Calculated properties

## β-Si3N4(0001) with surface group densities of 6.0 nm⁻² for NH2 and 6.0 nm⁻² for NH, etch step (*N)2(*NH)SiF + HF(g) → (*N)2SiF2···*NH2 (HF adding across the Si-N back bond (to *NH); biaxially strained by -4%), computational cell spanning 1.38 nm² in the surface plane
rev-vdW-DF2//r2SCAN+rVV10 results
remark: r2SCAN+rVV10 missed its lab check on barriers; a lower path may exist
activation energy E_a with respect to the adsorbed reactant state: 1.32 eV
transition-state energy relative to the separated reactants: 0.85 eV
activation energy of the reverse reaction: 0.56 eV

## Ge(111), with one Cl on each top Ge atom, etch step (*Ge)3GeCl + NH3(g) → (*Ge)3Ge(NH2) + HCl(g) (NH3 replacing Cl), 1.25 nm² cell
RPBE//r2SCAN+rVV10 results
remark: r2SCAN+rVV10 missed its lab check on barriers; other bonds change too
activation energy E_a with respect to the adsorbed reactant state: 1.03 eV
transition-state energy relative to the separated reactants: 1.10 eV
energy barrier for the reverse reaction, starting from an intermediate: 0.61 eV
maximum energy increase from any state to any later state along the reaction path, counting desorption: 1.15 eV

## Si(111), with one H on each top Si atom, etch step (*Si)SiCl3 + Cl(g) → *Si• + SiCl4(g) (Cl• breaking the last Si-Si back bond), 1.15 nm² cell
rev-vdW-DF2//r2SCAN+rVV10 results
remark: r2SCAN+rVV10 missed its lab check on barriers; a barrierless path may exist; a lower path may exist; semilocal DFT tends to lower or remove radicals' barriers; the saddle covers only part of the step; the saddle may be that of another motion
energy barrier from the adsorbed state: 0.00 eV
reverse reaction barrier with the products still adsorbed: 1.40 eV
highest overall barrier between any state and a later state, with the desorption step counted: 0.34 eV

## a-SiO2 with a surface OH coverage of 4.1 per nm², reaction C8H11O2Si* + H* → C6H6 + C2H6O2Si* at a full inhibitor layer of trimethoxy(phenyl)silane (bound by SiPh(OMe)3 + H* → SiC8H11O2* + CH4O; 2.1 per nm²), cell footprint 1.45 nm²
r2SCAN+rVV10 results
remark: this method missed its lab check on layers' densities and losses; one patch of a glass that a learned potential made; the slab has a lower form
activation energy E_a: 1.72 eV
E_rxn, adsorbed final state: -0.96 eV
ΔE_rxn (separated products): -0.49 eV
reaction energy for desorption of the gaseous product: 0.47 eV

## Cu(100) with its terrace covered by 8.9 F per nm², etch step *CuF + *F → CuF2(g) (the Cu is an adatom, and takes F from the terrace), simulation cell with a 1.01 nm² cross-section parallel to the surface
rev-vdW-DF2//r2SCAN+rVV10 results
remark: not checked against measurements; the saddle may be that of another motion
activation energy barrier: 0.00 eV
reverse reaction barrier with the products still adsorbed: 0.66 eV

## otherwise clean germanium (001)-(2×1) surface whose top atomic layer is silicon, reaction Cl* + H* → HCl(g) (recombinative desorption) at the two atoms of one dimer (Si-Cl and Si-H), cell cross-section 2.56 nm² parallel to the surface
rev-vdW-DF2//r2SCAN+rVV10 results
remark: r2SCAN+rVV10 missed its lab check on barriers; no saddle was found
barrier height: 2.62 eV

## hydroxylated (0001) surface of α-Al2O3 with a bridging OH density of 15.3 nm⁻², reaction O-MoF5* + H2O → O-MoF4(OH)* + HF (co-reactant's ligand exchange; following O-H* + MoF6 → O-MoF5* + HF; the grafted Mo is bonded to one O of the surface), cell cross-section 1.37 nm² parallel to the surface
ωB97M-V//r2SCAN+rVV10 results
remark: r2SCAN+rVV10 missed its lab check on barriers; the saddle may be that of another motion
energy barrier measured from the adsorbed state: 0.77 eV
transition-state energy relative to the separated reactants: 0.11 eV
reverse activation barrier measured from the adsorbed final state: 0.61 eV

## bare W(110) slab, reaction C5H13O2Si* + H2O → C5H14O2Si + OH* at a full inhibitor layer of trimethoxy(propyl)silane (bound by Si(nPr)(OMe)3 → SiC5H13O2* + CH2O* + ½ H2; 2.0 per nm²), cell footprint 1.48 nm²
optB88-vdW//r2SCAN+rVV10 results
remark: r2SCAN+rVV10 missed its lab check on layers' densities and losses; a higher saddle may lie on the way; the reference surface relaxed to a lower form
reaction barrier from the adsorbed state: 0.35 eV
transition-state energy relative to the separated reactants: 0.04 eV